{"compound": "diamond (carbon)", "system": "complex formed by a Mg substitutional and a vacancy, charge +1, spin 3/2, about C2h symmetry, nucleus: Mg with 6 C at 2.09 to 2.10 Å, part of the defect, 2.1 Å from the atom with the most spin", "method": "r2SCAN on HSE06 geometries", "remark": "a state with opposed spins is lower; the ground state is unsure", "CQ(²⁵Mg) [MHz]": -27.1, "site spin magnetisation (Voronoi-cell integration) [electrons]": 0.141}
{"compound": "Os2Al3", "space_group": "I4/mmm", "system": "free-standing 1.88 nm thick (101) film, 31 atomic layers, both faces Al-terminated and cut 0.59 Å above the next Al layer", "method": "r2SCAN", "remark": "magnetic here, unlike the bulk, perhaps spuriously; functionals differ widely on its moments", "max. site magnetic moment [μB]": 0.39, "min. on-site moment μ_min (negative if antiparallel to μ_max) [μB]": 0.00, "Σμ_i over all atoms in the 31-atom cell [μB]": 0.92}
{"compound": "amorphous Ga-Zn oxide (Ga:Zn = 1:1)", "system": "O atom (bonded to 1 Ga and 2 Zn; 2.85 Å from the defect) at an O vacancy holding two H (charge +2; as one H on metal and a hydroxyl; the missing O was bonded to 2 Ga and 1 Zn; nearest metals Ga at 1.7 Å, Ga at 1.9 Å, Zn at 2.3 Å, Zn at 2.7 Å and Ga at 3.4 Å)", "method": "r2SCAN", "remark": "not checked against measurements; a learned potential made the glass; without the cell's charged background, about 0.2 eV higher per unit of positive charge; with the core hole its sign may differ", "O 1s binding energy shift without final-state effects, relative to the O average in the defect-free film [eV]": -0.17, "ΔEB(O 1s, initial state) with respect to the same site in the defect-free cell [eV]": 0.15}
{"compound": "beta-Si₃N₄ (0001) (clean surface)", "system": "surface N atom (bonded to 2 Si, and to C of the adsorbate; 0.2 Å below the adsorbate-free surface's top heavy atom) beside reacted hexafluorobutadiene (split into C2F3 (on N and Si), C2F2 (on N and Si) and F (on Si)), at a coverage of 0.67/nm²", "method": "r2SCAN ΔSCF on r2SCAN+rVV10 geometries", "remark": "its lab check passed, but had no case like this; the surface is metastable, as it has a lower form; other products may be lower", "initial-state component of the N 1s binding energy shift with respect to the substrate line [eV]": 2.90}